Calculated properties

monoclinic HfO2 (P21/c), Si on Hf's site next to Zr on Hf's site, charge +1, spin 1/2, about C1 symmetry
functional: PBEsol on HSE06 geometries
combined contribution of all hafnium atoms to the net spin magnetisation: -0.01 electrons
combined contribution of all oxygen atoms to the net spin magnetisation: 1.01 electrons
combined contribution of all silicon atoms to the net spin magnetisation: -0.01 electrons
combined contribution of all zirconium atoms to the net spin magnetisation: 0.00 electrons